Relaxed structures from a DFT study of these cases:
- tetrakis(dimethylamido)hafnium adsorbed on a full inhibitor layer of isopropanol (bound by iPrOH → C3H7O* + ½ H2; 3.4 per nm²) on bare Cu(111)
- the reaction [C3H7O]* + Hf(NMe2)4 → NMe2* + [C3H7O]Hf(NMe2)3 (Hf(NMe2)4 = tetrakis(dimethylamido)hafnium) at a full inhibitor layer of isopropanol (bound by iPrOH → C3H7O* + ½ H2; 3.4 per nm²) on bare Cu(111)
- the reaction Hf(NMe2)4 → C8H23HfN4* + H* (by C-H scission; Hf(NMe2)4 = tetrakis(dimethylamido)hafnium) at a full inhibitor layer of isopropanol (bound by iPrOH → C3H7O* + ½ H2; 3.4 per nm²) on bare Cu(111)
- the reaction Hf(NMe2)4 → Hf(NMe2)3* + NMe2* (Hf(NMe2)4 = tetrakis(dimethylamido)hafnium) at a full inhibitor layer of isopropanol (bound by iPrOH → C3H7O* + ½ H2; 3.4 per nm²) on bare Cu(111)
- tetrakis(dimethylamido)hafnium adsorbed on a full inhibitor layer of isopropanol (bound by iPrOH → C3H7O* + ½ H2; 3.4 per nm²), less one molecule per cell, on bare Cu(111)
- the reaction [C3H7O]* + Hf(NMe2)4 → NMe2* + [C3H7O]Hf(NMe2)3 (Hf(NMe2)4 = tetrakis(dimethylamido)hafnium) at a full inhibitor layer of isopropanol (bound by iPrOH → C3H7O* + ½ H2; 3.4 per nm²), less one molecule per cell, on bare Cu(111)
- the reaction Hf(NMe2)4 → Hf(NMe2)3* + NMe2* (Hf(NMe2)4 = tetrakis(dimethylamido)hafnium) at a full inhibitor layer of isopropanol (bound by iPrOH → C3H7O* + ½ H2; 3.4 per nm²), less one molecule per cell, on bare Cu(111)

They can include metastable forms and reference structures, such as a clean host or a free molecule. Learned potentials proposed many of the starting structures, and made any amorphous part.

A slab (C15Cu108H35O5), relaxed in r2SCAN+rVV10 with the first 54 atoms held:
163
Lattice="13.0813 0 0 -6.5407 11.3288 0 0 0 25" pbc="T T F"
Cu 2.907 0 6
Cu 7.267 0 6
Cu 11.628 0 6
Cu 0.727 1.259 6
Cu 5.087 1.259 6
Cu 9.448 1.259 6
Cu -1.454 2.518 6
Cu 2.907 2.518 6
Cu 7.267 2.518 6
Cu 0.727 3.776 6
Cu 5.087 3.776 6
Cu 9.448 3.776 6
Cu -1.454 5.035 6
Cu 2.907 5.035 6
Cu 7.267 5.035 6
Cu -3.634 6.294 6
Cu 0.727 6.294 6
Cu 5.087 6.294 6
Cu -1.454 7.553 6
Cu 2.907 7.553 6
Cu 7.267 7.553 6
Cu -3.634 8.811 6
Cu 0.727 8.811 6
Cu 5.087 8.811 6
Cu -5.814 10.07 6
Cu -1.453 10.07 6
Cu 2.907 10.07 6
Cu 1.454 0 8.056
Cu 5.814 0 8.056
Cu 10.174 0 8.056
Cu -0.727 1.259 8.056
Cu 3.634 1.259 8.056
Cu 7.994 1.259 8.056
Cu 1.454 2.518 8.056
Cu 5.814 2.518 8.056
Cu 10.174 2.518 8.056
Cu -0.727 3.776 8.056
Cu 3.634 3.776 8.056
Cu 7.994 3.776 8.056
Cu -2.907 5.035 8.056
Cu 1.454 5.035 8.056
Cu 5.814 5.035 8.056
Cu -0.727 6.294 8.056
Cu 3.634 6.294 8.056
Cu 7.994 6.294 8.056
Cu -2.907 7.553 8.056
Cu 1.454 7.553 8.056
Cu 5.814 7.553 8.056
Cu -5.087 8.811 8.056
Cu -0.727 8.811 8.056
Cu 3.634 8.811 8.056
Cu -2.907 10.07 8.056
Cu 1.454 10.07 8.056
Cu 5.814 10.07 8.056
Cu 8.704 0.008 10.136
Cu 2.176 1.247 10.07
Cu 6.527 1.233 10.1
Cu 10.895 1.249 10.133
Cu -0.027 2.507 10.106
Cu 4.362 2.479 10.103
Cu 8.717 2.508 10.091
Cu 2.184 3.771 10.083
Cu 6.537 3.787 10.102
Cu 10.889 3.76 10.09
Cu 0.004 5.033 10.097
Cu 4.338 5.021 10.08
Cu 8.711 5.024 10.142
Cu -2.218 6.281 10.104
Cu 2.172 6.28 10.114
Cu 6.535 6.287 10.087
Cu 0.001 7.521 10.099
Cu 8.709 7.535 10.089
Cu 4.345 7.564 10.133
Cu -2.171 8.81 10.1
Cu 2.18 8.782 10.098
Cu 6.534 8.801 10.135
Cu -4.384 10.056 10.107
Cu -0.009 10.059 10.096
Cu 4.362 10.068 10.089
Cu -2.171 11.312 10.103
Cu 6.531 11.316 10.097
Cu 2.889 0.007 12.093
Cu 11.619 0.023 12.116
Cu 0.759 1.278 12.105
Cu 2.893 2.499 12.119
Cu 7.229 2.514 12.07
Cu 0.73 3.751 12.099
Cu 5.053 3.758 12.116
Cu 9.425 3.793 12.121
Cu -1.443 5.044 12.088
Cu 2.914 4.961 12.145
Cu 5.062 6.259 12.068
Cu -1.452 7.532 12.121
Cu 7.249 7.568 12.121
Cu -3.623 8.81 12.092
Cu 0.714 8.779 12.085
Cu 2.873 10.039 12.092
Cu 9.403 1.195 12.187
Cu 5.035 1.31 12.181
Cu -1.372 2.532 12.193
Cu 7.19 4.956 12.191
Cu -3.566 6.304 12.203
Cu 0.672 6.271 12.207
Cu 2.9 7.571 12.222
Cu 5.037 8.75 12.188
Cu -1.497 9.984 12.177
Cu -5.735 10.081 12.197
Cu 0.758 11.301 12.186
O 10.169 2.536 13.509
O 2.209 6.2 13.55
O 7.947 6.277 13.508
O 5.795 10.089 13.507
O -0.785 11.309 13.494
H 10.358 0.077 14.704
H 10.109 4.9 14.715
H 5.83 7.345 14.678
H -0.325 1.066 14.79
H 7.977 3.33 14.812
H 0.904 4.299 14.837
H -4.941 8.58 14.829
H 3.615 0.604 14.918
C 10.052 2.756 14.918
H 5.798 5.593 14.927
C 2.337 5.899 14.945
C 7.773 6.46 14.916
H 3.601 9.67 14.909
C 5.657 10.317 14.914
C -0.868 11.292 14.922
H 8.248 1.596 15.036
H -1.396 4.149 14.976
H -2.705 10.174 14.978
H 3.189 5.21 15.05
H -3.491 7.604 15.102
H -0.33 9.217 15.083
H 1.051 10.326 15.107
H -5.508 11.296 15.067
C 6.292 6.521 15.234
C 4.191 10.527 15.239
C -0.012 0.16 15.323
H 6.043 0.936 15.273
C 8.602 2.589 15.325
C 10.633 4.111 15.265
H 0.217 5.872 15.288
H 3.564 7.61 15.348
C -2.316 11.13 15.343
H 10.652 1.986 15.42
C 1.078 5.208 15.421
H 8.205 5.583 15.415
C 8.53 7.7 15.353
H 6.013 9.413 15.427
C 0.023 10.186 15.454
H 1.826 7.896 15.556
C 2.632 7.173 15.707
H 10.556 4.314 16.337
H 6.117 6.676 16.301
H 4.035 10.67 16.311
H -0.082 0.343 16.398
H 8.476 2.706 16.405
H 8.436 7.861 16.43
H -2.412 11.157 16.431
H 1.153 4.934 16.477
H 0.019 10.167 16.546
H 2.732 6.974 16.778

A slab (C15Cu108H35O5), relaxed in r2SCAN+rVV10 with the first 54 atoms held:
163
Lattice="13.0813 0 0 -6.5407 11.3288 0 0 0 25" pbc="T T F"
Cu 2.907 0 6
Cu 7.267 0 6
Cu 11.628 0 6
Cu 0.727 1.259 6
Cu 5.087 1.259 6
Cu 9.448 1.259 6
Cu -1.454 2.518 6
Cu 2.907 2.518 6
Cu 7.267 2.518 6
Cu 0.727 3.776 6
Cu 5.087 3.776 6
Cu 9.448 3.776 6
Cu -1.454 5.035 6
Cu 2.907 5.035 6
Cu 7.267 5.035 6
Cu -3.634 6.294 6
Cu 0.727 6.294 6
Cu 5.087 6.294 6
Cu -1.454 7.553 6
Cu 2.907 7.553 6
Cu 7.267 7.553 6
Cu -3.634 8.811 6
Cu 0.727 8.811 6
Cu 5.087 8.811 6
Cu -5.814 10.07 6
Cu -1.453 10.07 6
Cu 2.907 10.07 6
Cu 1.454 0 8.056
Cu 5.814 0 8.056
Cu 10.174 0 8.056
Cu -0.727 1.259 8.056
Cu 3.634 1.259 8.056
Cu 7.994 1.259 8.056
Cu 1.454 2.518 8.056
Cu 5.814 2.518 8.056
Cu 10.174 2.518 8.056
Cu -0.727 3.776 8.056
Cu 3.634 3.776 8.056
Cu 7.994 3.776 8.056
Cu -2.907 5.035 8.056
Cu 1.454 5.035 8.056
Cu 5.814 5.035 8.056
Cu -0.727 6.294 8.056
Cu 3.634 6.294 8.056
Cu 7.994 6.294 8.056
Cu -2.907 7.553 8.056
Cu 1.454 7.553 8.056
Cu 5.814 7.553 8.056
Cu -5.087 8.811 8.056
Cu -0.727 8.811 8.056
Cu 3.634 8.811 8.056
Cu -2.907 10.07 8.056
Cu 1.454 10.07 8.056
Cu 5.814 10.07 8.056
Cu 8.706 0.008 10.14
Cu 6.528 1.232 10.098
Cu 10.9 1.248 10.132
Cu 2.187 1.26 10.095
Cu -0.023 2.506 10.106
Cu 4.363 2.49 10.134
Cu 8.722 2.507 10.087
Cu 2.188 3.765 10.095
Cu 6.519 3.784 10.136
Cu 10.891 3.762 10.096
Cu -0.004 5.026 10.075
Cu 4.343 5.007 10.1
Cu 8.715 5.022 10.133
Cu -2.21 6.28 10.108
Cu 2.181 6.261 10.111
Cu 6.533 6.282 10.089
Cu -0.006 7.539 10.072
Cu 8.707 7.528 10.087
Cu 4.355 7.565 10.107
Cu -2.174 8.808 10.099
Cu 2.169 8.8 10.069
Cu 6.529 8.8 10.139
Cu -4.39 10.052 10.1
Cu -0.008 10.058 10.103
Cu 4.357 10.063 10.093
Cu -2.173 11.313 10.097
Cu 6.529 11.31 10.089
Cu 11.61 0.008 12.121
Cu 0.732 1.265 12.091
Cu 7.25 2.501 12.068
Cu 0.703 3.788 12.095
Cu 9.438 3.794 12.12
Cu -1.423 5.052 12.107
Cu 0.706 6.287 12.132
Cu 5.043 6.292 12.068
Cu -1.435 7.528 12.119
Cu 2.869 7.544 12.13
Cu 7.247 7.569 12.116
Cu 0.732 8.75 12.098
Cu -3.623 8.806 12.086
Cu 2.87 10.02 12.093
Cu -3.654 11.311 12.09
Cu 9.407 1.185 12.182
Cu 5.063 1.252 12.168
Cu 2.853 2.449 12.157
Cu -1.375 2.528 12.194
Cu 5.114 3.757 12.204
Cu 7.22 4.973 12.181
Cu 2.845 5.089 12.186
Cu -3.549 6.302 12.197
Cu 5.014 8.742 12.203
Cu -1.489 9.974 12.164
Cu -5.74 10.074 12.194
Cu 0.767 11.284 12.188
O 10.159 2.521 13.504
O 3.541 3.752 13.511
O 7.975 6.304 13.5
O 5.815 10.086 13.516
O -0.75 11.245 13.526
H -0.574 1.133 14.717
H 5.959 7.596 14.725
H 8 3.435 14.774
H 10.22 4.842 14.805
H 5.756 5.849 14.767
H -4.74 8.574 14.819
H -0.334 8.931 14.846
H 3.715 11.052 14.812
H 0.945 0.26 14.949
C 10.023 2.701 14.917
C 3.303 3.575 14.916
C 7.801 6.495 14.906
H -2.654 9.965 14.92
H 1.09 9.978 14.948
C 5.739 10.327 14.925
C -0.793 11.035 14.941
H 8.128 1.682 14.956
H 5.065 2.357 15.024
H 2.573 2.758 15.017
H -1.333 3.987 15.04
H 1.759 5.079 14.994
H 3.703 0.391 15.057
H -3.381 7.489 15.145
H 3.845 9.318 15.119
C 6.324 6.678 15.196
C -0.104 0.304 15.256
C 8.552 2.636 15.284
C 10.691 4 15.323
H 3.385 5.685 15.348
C 0.066 9.84 15.308
H 6.169 0.605 15.413
H 10.545 1.866 15.403
H 8.154 5.583 15.408
C 8.644 7.67 15.361
H 6.279 9.513 15.426
C 4.285 10.29 15.355
C -2.235 10.865 15.378
C 2.703 4.842 15.494
C 4.601 3.167 15.588
H 5.301 4.004 15.617
H -0.147 0.511 16.329
H 6.126 6.725 16.27
H 8.406 2.736 16.363
H 10.616 4.162 16.402
H 8.53 7.848 16.433
H 0.091 9.698 16.391
H 4.184 10.472 16.428
H -2.308 10.774 16.465
H 4.424 2.828 16.612
H 2.512 4.726 16.564

A slab (C23Cu108H59HfN4O5), relaxed in r2SCAN+rVV10 with the first 54 atoms held:
200
Lattice="13.0813 0 0 -6.5407 11.3288 0 0 0 30" pbc="T T F"
Cu 2.907 0 6
Cu 7.267 0 6
Cu 11.628 0 6
Cu 0.727 1.259 6
Cu 5.087 1.259 6
Cu 9.448 1.259 6
Cu -1.454 2.518 6
Cu 2.907 2.518 6
Cu 7.267 2.518 6
Cu 0.727 3.776 6
Cu 5.087 3.776 6
Cu 9.448 3.776 6
Cu -1.454 5.035 6
Cu 2.907 5.035 6
Cu 7.267 5.035 6
Cu -3.634 6.294 6
Cu 0.727 6.294 6
Cu 5.087 6.294 6
Cu -1.454 7.553 6
Cu 2.907 7.553 6
Cu 7.267 7.553 6
Cu -3.634 8.811 6
Cu 0.727 8.811 6
Cu 5.087 8.811 6
Cu -5.814 10.07 6
Cu -1.453 10.07 6
Cu 2.907 10.07 6
Cu 1.454 0 8.056
Cu 5.814 0 8.056
Cu 10.174 0 8.056
Cu -0.727 1.259 8.056
Cu 3.634 1.259 8.056
Cu 7.994 1.259 8.056
Cu 1.454 2.518 8.056
Cu 5.814 2.518 8.056
Cu 10.174 2.518 8.056
Cu -0.727 3.776 8.056
Cu 3.634 3.776 8.056
Cu 7.994 3.776 8.056
Cu -2.907 5.035 8.056
Cu 1.454 5.035 8.056
Cu 5.814 5.035 8.056
Cu -0.727 6.294 8.056
Cu 3.634 6.294 8.056
Cu 7.994 6.294 8.056
Cu -2.907 7.553 8.056
Cu 1.454 7.553 8.056
Cu 5.814 7.553 8.056
Cu -5.087 8.811 8.056
Cu -0.727 8.811 8.056
Cu 3.634 8.811 8.056
Cu -2.907 10.07 8.056
Cu 1.454 10.07 8.056
Cu 5.814 10.07 8.056
Cu 8.704 0.003 10.125
Cu 6.53 1.239 10.092
Cu 10.904 1.238 10.126
Cu 2.186 1.264 10.103
Cu -0.035 2.487 10.082
Cu 4.357 2.497 10.137
Cu 8.734 2.512 10.083
Cu 2.196 3.762 10.079
Cu 6.522 3.793 10.129
Cu -0.014 5.034 10.106
Cu 4.345 5.02 10.075
Cu 8.718 5.008 10.135
Cu -2.194 6.257 10.125
Cu 2.148 6.265 10.13
Cu 6.545 6.284 10.102
Cu 0.003 7.526 10.082
Cu 8.71 7.529 10.085
Cu 4.349 7.559 10.099
Cu -2.18 8.827 10.075
Cu 2.171 8.802 10.062
Cu 6.536 8.789 10.144
Cu -4.392 10.06 10.096
Cu -0.012 10.061 10.097
Cu 4.36 10.057 10.095
Cu -2.174 11.321 10.098
Cu 6.526 11.3 10.091
Cu -2.171 3.777 10.162
Cu 0.727 3.7 12.005
Cu -1.473 7.592 12.037
Cu 0.731 1.234 12.102
Cu 9.418 1.188 12.137
Cu 7.252 2.517 12.052
Cu 2.854 5.083 12.121
Cu 5.055 6.291 12.059
Cu 2.865 7.548 12.124
Cu -3.622 8.82 12.072
Cu 0.734 8.771 12.088
Cu 2.873 10.023 12.09
Cu -3.651 11.312 12.1
Cu 5.07 11.313 12.141
Cu 5.067 1.269 12.159
Cu 2.859 2.43 12.21
Cu -1.386 2.484 12.207
Cu 5.108 3.778 12.166
Cu 9.441 3.79 12.162
Cu 7.231 4.985 12.208
Cu -3.576 6.298 12.152
Cu 0.706 6.299 12.248
Cu 7.255 7.559 12.156
Cu 5.015 8.721 12.182
Cu -1.481 10.009 12.179
Cu -5.737 10.063 12.187
Cu 0.772 11.296 12.166
Cu -1.414 5.047 12.273
O 3.552 3.828 13.527
O 5.817 10 13.521
O 10.076 2.454 13.565
O 8.047 6.332 13.586
O -0.713 11.313 13.552
N -0.314 5.626 13.971
H 0.826 3.846 14.207
H 7.619 2.024 14.448
H -1.285 7.456 14.378
H -3.254 8.048 14.493
H 4.831 5.806 14.646
C 0.414 4.703 14.761
H 3.121 6.115 14.844
H 12.242 0.866 14.946
C 9.701 2.269 14.921
H 5.711 3.342 14.927
H 8.084 3.68 14.861
C 3.682 4.024 14.924
C -0.755 6.634 14.87
H -4.849 8.674 14.854
H 0.349 9.311 14.924
C 5.76 10.053 14.938
H 3.658 10.499 14.947
C 8.384 6.527 14.952
C -0.678 11.203 14.966
H 3.707 0.002 15.08
H 0.787 0.196 15.087
C 8.244 2.628 15.116
C -4.119 7.913 15.146
H 4.026 8.781 15.07
H -2.191 9.695 15.132
H 1.418 10.704 15.071
H 9.841 1.207 15.172
H 4.506 2.088 15.234
C 3.946 5.49 15.205
H 9.156 5.781 15.209
H 1.305 5.194 15.251
H 6.41 9.26 15.332
C 12.831 0.067 15.408
H 6.061 0.871 15.376
C 4.776 3.121 15.447
H 2.739 3.722 15.402
H 0.115 7.133 15.397
C 4.342 9.775 15.399
C 0.457 10.294 15.392
H 10.558 4.144 15.498
C -2.02 10.715 15.477
H -0.231 4.234 15.556
H 6.397 7.029 15.59
H -1.455 2.742 15.732
H 6.771 5.304 15.713
H -1.46 6.225 15.651
C 10.599 3.097 15.816
C 7.178 6.307 15.843
H 7.92 2.454 16.148
H -3.824 8.094 16.184
H 4.119 5.673 16.27
H 12.776 0.16 16.497
H 4.929 3.235 16.525
H 4.262 9.84 16.489
H 0.461 10.18 16.48
H -2.06 10.733 16.571
H 2.524 7.258 16.713
H 10.292 3.03 16.863
H 7.444 6.442 16.896
H 2.13 2.477 17.113
H 0.387 2.774 17.112
H 2.056 8.908 17.108
Hf 0.244 5.696 17.263
H -2.353 7.023 17.549
C 2.16 7.9 17.524
C 1.307 2.925 17.686
H 9.667 5.621 17.745
N 1.541 4.336 17.958
N 0.903 7.404 18.062
H 3.623 4.134 18.242
C -2.57 6.164 18.191
N -1.403 5.312 18.343
H 2.945 7.927 18.293
H 1.204 2.357 18.622
H 0.2 9.278 18.731
C 2.736 4.529 18.755
H 10.583 3.637 19.022
H 2.896 5.589 18.954
C 0.376 8.259 19.102
H -2.896 6.56 19.163
C -1.639 4.258 19.308
H -0.764 3.616 19.398
H -0.567 7.862 19.479
H 2.653 4.008 19.718
H 1.078 8.335 19.944
H -1.857 4.679 20.299

A slab (C23Cu108H59HfN4O5), relaxed in r2SCAN+rVV10 with the first 54 atoms held:
200
Lattice="13.0813 0 0 -6.5407 11.3288 0 0 0 30" pbc="T T F"
Cu 2.907 0 6
Cu 7.267 0 6
Cu 11.628 0 6
Cu 0.727 1.259 6
Cu 5.087 1.259 6
Cu 9.448 1.259 6
Cu -1.454 2.518 6
Cu 2.907 2.518 6
Cu 7.267 2.518 6
Cu 0.727 3.776 6
Cu 5.087 3.776 6
Cu 9.448 3.776 6
Cu -1.454 5.035 6
Cu 2.907 5.035 6
Cu 7.267 5.035 6
Cu -3.634 6.294 6
Cu 0.727 6.294 6
Cu 5.087 6.294 6
Cu -1.454 7.553 6
Cu 2.907 7.553 6
Cu 7.267 7.553 6
Cu -3.634 8.811 6
Cu 0.727 8.811 6
Cu 5.087 8.811 6
Cu -5.814 10.07 6
Cu -1.453 10.07 6
Cu 2.907 10.07 6
Cu 1.454 0 8.056
Cu 5.814 0 8.056
Cu 10.174 0 8.056
Cu -0.727 1.259 8.056
Cu 3.634 1.259 8.056
Cu 7.994 1.259 8.056
Cu 1.454 2.518 8.056
Cu 5.814 2.518 8.056
Cu 10.174 2.518 8.056
Cu -0.727 3.776 8.056
Cu 3.634 3.776 8.056
Cu 7.994 3.776 8.056
Cu -2.907 5.035 8.056
Cu 1.454 5.035 8.056
Cu 5.814 5.035 8.056
Cu -0.727 6.294 8.056
Cu 3.634 6.294 8.056
Cu 7.994 6.294 8.056
Cu -2.907 7.553 8.056
Cu 1.454 7.553 8.056
Cu 5.814 7.553 8.056
Cu -5.087 8.811 8.056
Cu -0.727 8.811 8.056
Cu 3.634 8.811 8.056
Cu -2.907 10.07 8.056
Cu 1.454 10.07 8.056
Cu 5.814 10.07 8.056
Cu -0.011 2.493 10.038
Cu 10.905 1.226 10.085
Cu 2.188 1.262 10.101
Cu 6.552 1.271 10.149
Cu 4.36 2.496 10.134
Cu 8.717 2.519 10.102
Cu 2.199 3.764 10.075
Cu -0.017 5.034 10.099
Cu 4.352 5.015 10.072
Cu 8.711 5.01 10.132
Cu -2.193 6.265 10.113
Cu 2.149 6.265 10.13
Cu 6.544 6.275 10.097
Cu 0.008 7.525 10.082
Cu 8.71 7.526 10.08
Cu 4.351 7.561 10.097
Cu -2.178 8.827 10.072
Cu 2.174 8.804 10.061
Cu 6.533 8.792 10.137
Cu -4.393 10.058 10.092
Cu -0.011 10.07 10.099
Cu 4.366 10.055 10.097
Cu -2.167 11.325 10.093
Cu 2.153 11.316 10.094
Cu 6.526 11.299 10.093
Cu 6.538 3.768 10.184
Cu 10.884 3.792 10.155
Cu 0.718 3.692 11.987
Cu -1.465 7.581 12.031
Cu 0.719 1.242 12.094
Cu 9.474 1.2 12.065
Cu -1.428 2.474 12.074
Cu 2.849 5.081 12.114
Cu -3.558 6.291 12.132
Cu 5.043 6.3 12.057
Cu 2.863 7.549 12.122
Cu 7.245 7.581 12.138
Cu -3.625 8.819 12.069
Cu 0.737 8.763 12.084
Cu 2.879 10.03 12.087
Cu -3.652 11.308 12.094
Cu 11.599 0.024 12.176
Cu 5.074 1.273 12.156
Cu 2.855 2.422 12.2
Cu 9.503 3.73 12.214
Cu 5.096 3.779 12.168
Cu 7.208 5.029 12.196
Cu 5.013 8.737 12.187
Cu -1.483 9.998 12.164
Cu -5.751 10.072 12.187
Cu 0.807 11.297 12.173
Cu 7.304 2.512 12.254
Cu -1.424 5.012 12.262
Cu 0.699 6.277 12.265
O 3.519 3.819 13.513
O 8.067 6.347 13.511
O 5.798 10.026 13.529
O -0.705 11.283 13.511
O 8.434 3.188 13.836
N -0.348 5.556 13.96
H 0.637 3.685 14.198
H 11.05 2.653 14.36
H -1.243 7.425 14.364
H 8.962 1.359 14.64
H -3.274 7.998 14.606
H 4.56 5.907 14.7
C 0.242 4.544 14.762
C 8.963 2.433 14.91
H 5.67 3.484 14.884
C 3.597 4.003 14.916
H 2.825 6.03 14.871
C 8.319 6.473 14.902
C -0.791 6.56 14.864
H -4.896 8.619 14.865
C 5.743 10.075 14.948
C -0.695 11.194 14.928
H 3.709 0.178 15.01
H -0.366 0.85 15.046
H 0.159 9.219 14.953
H 3.728 9.31 15.003
H 3.842 11.075 15.029
H -2.338 9.82 15.101
H 1.352 10.514 15.056
H -5.471 11.148 15.094
C 10.393 2.849 15.217
C 3.704 5.483 15.231
H 9.056 5.697 15.167
C -4.188 7.848 15.185
H 6.122 0.852 15.312
H 4.587 2.149 15.282
H 1.126 4.934 15.343
H 6.179 9.14 15.329
C 4.77 3.21 15.442
H 2.678 3.598 15.364
H 10.41 3.926 15.42
H 6.649 5.243 15.446
H 6.301 6.98 15.404
C 0.358 10.204 15.386
C 4.298 10.154 15.405
C -2.081 10.829 15.428
C 6.579 11.242 15.446
H -0.503 4.088 15.473
H 0.066 6.997 15.46
H -1.572 6.174 15.579
C 7.045 6.229 15.681
H 7.085 2.345 15.993
H 10.783 2.313 16.09
C 8.123 2.614 16.167
H -3.974 7.996 16.248
H 3.84 5.649 16.304
H 4.946 3.385 16.507
H 8.151 3.66 16.487
H 0.35 10.126 16.477
H 4.23 10.145 16.498
H -2.13 10.873 16.521
H -6.504 11.286 16.54
H 7.218 6.295 16.76
H 2.324 7.098 16.908
H 8.509 1.988 16.978
H 1.923 2.31 16.984
H 0.179 2.597 16.969
Hf 0.015 5.485 17.268
H 1.792 8.73 17.299
H 9.438 5.533 17.536
C 1.087 2.717 17.57
H -2.484 6.87 17.561
C 1.89 7.716 17.702
N 1.308 4.109 17.933
C -2.794 5.959 18.085
N 0.61 7.184 18.144
H 3.391 3.911 18.21
N -1.696 5.014 18.192
H 10.161 3.317 18.441
H 0.969 2.091 18.466
H 2.616 7.745 18.528
C 2.499 4.268 18.741
H -0.21 9.028 18.764
C -2.079 3.828 18.927
H -1.243 3.132 18.994
H 2.647 5.316 19.001
H -3.149 6.264 19.08
C -0.011 8.018 19.149
H -0.953 7.581 19.48
H 2.418 3.693 19.674
H 10.691 4.085 19.949
H 0.641 8.123 20.027
